- α-cristobalite SiO2(101) with a single-silanol density of 4.9 × 10^14 cm⁻², etch step (*O)2(*S)SiF + HF(g) + H2O(g) → (*O)(*S)SiF2 + *OH + H2O(g) (HF breaking the Si-O back bond, with H2O as the proton's relay; S in place of one of the site's O neighbours), simulation cell with a 1.63 nm² cross-section parallel to the surface: rev-vdW-DF2//r2SCAN+rVV10 (remark: not checked against measurements; a better way to the gas may need less) desorption energy of the gaseous product 0.37 eV
- fluorinated monoclinic ZrO2(-111) surface at a F coverage of 18.0 nm⁻², ligand transfer F* + SiCl4 → Cl* + SiFCl3, which hands Cl to a top Zr atom (originally bonded to 5 F and 3 O), simulation cell with a 1.33 nm² cross-section parallel to the surface: RPBE//r2SCAN+rVV10 (remark: not checked against measurements; includes a rearrangement after desorption; the starting site has a lower form; the surface is metastable, as it has a lower form) desorption energy of the gaseous product -1.54 eV
- H-covered Si(001)-2×1, with its top layer of Ge, reaction H* + H* → H2(g) (recombinative desorption; both atoms leave one Ge atom) with both atoms from the first of two neighbouring top atoms that aren't dimerised (GeH-H and GeH-H), cell cross-section 2.36 nm² parallel to the surface: ωB97M-V//r2SCAN+rVV10 (remark: not checked against measurements; includes a rearrangement after desorption) desorption energy of the gaseous product -0.17 eV
- H/GaN(0001) (adsorbed H outside the reacting site, 1 Mg atom in the nearest like top-layer site not bonded to it), reaction NH2* + H* → NH3(g) (recombinative desorption) at two neighbouring top atoms (Ga-NH2 and Ga-H), three out of four top-layer atoms carry H, 1.05 nm² simulation cell: HSE06-D3(BJ)//r2SCAN+rVV10 (remark: not checked against measurements; the surface rearranged as it relaxed) desorption energy of the gaseous product 1.48 eV
- bare SrO-terminated tetragonal SrTiO3(001), etch step *OH + *OH → *O + H2O(g) (H2O forming from OH and a neighbouring OH; once the site has reacted with 2 HF), simulation cell with a 1.21 nm² cross-section parallel to the surface: HSE06-D3(BJ)//r2SCAN+rVV10 (remark: not checked against measurements; a better way to the gas may need less) desorption energy of the gaseous product 1.06 eV
- Si(111) with one H on each top Si atom, etch step (*Si)SiBr3 + Br(g) → *Si• + SiBr4(g) (Br• breaking the last Si-Si back bond), simulation cell with a 1.15 nm² cross-section parallel to the surface: HSE06-D3(BJ)//r2SCAN+rVV10 with a ωB97M-V cluster correction (remark: not checked against measurements; its electronic state is in doubt) desorption energy of the gaseous product 0.54 eV
- LaF3(0001) surface, ligand transfer F* + Hhfac → hfac* + HF, which hands hfac to a top La atom (originally bonded to 9 F), simulation cell with a 1.33 nm² cross-section parallel to the surface: HSE06-D3(BJ)//r2SCAN+rVV10 (remark: not checked against measurements; includes a rearrangement after desorption) desorption energy of the gaseous product -0.08 eV
- fluorinated β-Ga2O3(010), with 11.6 F per nm², ligand transfer F* + SiCl4 → Cl* + SiFCl3, which hands Cl to a top Ga atom (originally bonded to 3 F and 2 O), 1.37 nm² cell: HSE06-D3(BJ)//r2SCAN+rVV10 (remark: not checked against measurements; includes a rearrangement after desorption; the ligand ends on another atom; the surface is metastable, as it has a lower form) desorption energy of the gaseous product -0.04 eV
- Re(0001) with a terrace O coverage of 8.6 nm⁻², etch step *ReO + *O → ReO2(g) (the Re is an adatom, and takes O from the terrace), simulation cell with a 1.05 nm² cross-section parallel to the surface: r2SCAN+rVV10 (remark: not checked against measurements; a structure isn't fully relaxed; the open-shell product is less sure) desorption energy of the gaseous product 4.86 eV
- aminated monoclinic HfO2(001), with 3.8 bridging NH2 and 3.8 bridging OH per nm², etch step *Hf + *NH2 + HBr(g) → *Hf-Br + NH3(g) (HBr turning NH2 into NH3), 1.06 nm² cell: rev-vdW-DF2//r2SCAN+rVV10 (remark: not checked against measurements; a better way to the gas may need less; the surface is metastable, as it has a lower form) desorption energy of the gaseous product 1.05 eV
- Nb(110) with a terrace F coverage of 3.3 nm⁻², etch step *NbOF2 + *F → NbOF3(g) (the Nb is an adatom, and takes F from the terrace), simulation cell with a 1.23 nm² cross-section parallel to the surface: rev-vdW-DF2//r2SCAN+rVV10 (remark: not checked against measurements) desorption energy of the gaseous product (from its lowest adsorbed form found) 3.05 eV
- otherwise clean Si(001) 2×1 surface with one substitutional As atom dimerised with the first atom, reaction H* + H* → H2(g) (recombinative desorption) at neighbouring atoms of two dimers in one row (Si-H and Si-H), cell cross-section 2.36 nm² parallel to the surface: HSE06-D3(BJ)//r2SCAN+rVV10 (remark: not checked against measurements; a bare dimer is flat rather than buckled in some state; includes a rearrangement after desorption) desorption energy of the gaseous product -0.05 eV
- β-Si3N4(0001) with 6.0 NH2 and 6.0 NH per nm², reaction N-H* + MgCp2 → N-Mg(C5H5)* + CpH (first ligand exchange), 1.50 nm² cell: HSE06-D3(BJ)//r2SCAN+rVV10 (remark: not checked against measurements; includes a rearrangement after desorption) desorption energy of the gaseous product -0.24 eV
- Mo(110) with a terrace F coverage of 0.9 nm⁻², etch step *MoF5 + *F → MoF6(g) (the Mo is an adatom, and takes F from the terrace), simulation cell with a 1.12 nm² cross-section parallel to the surface: rev-vdW-DF2//r2SCAN+rVV10 (remark: not checked against measurements) desorption energy of the gaseous product (from its lowest adsorbed form found) 2.59 eV
- AlN(0001), with three F for every four top Al atoms, etch step *AlF + *N + HF(g) + H2O(g) → *AlF-F + *N-H + H2O(g) (HF splitting its H-F bond over AlF and N, with H2O as the proton's relay), site with one N initially coordinated to four Al (1.91, 1.93, 1.94, 1.95 Å), 1.00 nm² surface cell: HSE06-D3(BJ)//r2SCAN+rVV10 (remark: not checked against measurements; a better way to the gas may need less; other bonds change too; the polar slab has an unscreened field; the product isn't quite the equation's) desorption energy of the gaseous product 2.52 eV